Computed values

BaSrAg4 (space group Immm), on the lattice of BaSrCu4 / PBEsol / lowest zone-center optical phonon frequency (negative if imaginary): -45.99 cm⁻¹